Within r2SCAN, a neutral Mo-on-Zr antisite (site 2 of 2) in Zr3Nb2MoN6 (P-6m2) (48-atom cell) is found to have an average outward relaxation of the first-neighbor shell around the defect of -0.046 angstrom and a largest host-atom relaxation distance of 0.050 angstrom.